Calculated properties

Within DFT (PBEsol), orthorhombic silicon(IV) oxide (Pna2_1) (remark: doubtful: it includes the strain energy of another functional's geometry) is found to have a heat of formation of -2.88 eV/atom. Experiment gives SiO2 (phase not stated) a formation enthalpy of -908.3 kJ/mol (298 K).
The (100) surface of GaAl4As5 (Imm2) (8.0 Å film) was studied in DFT-LDA, where its electron affinity (EA) equals 4.42 eV.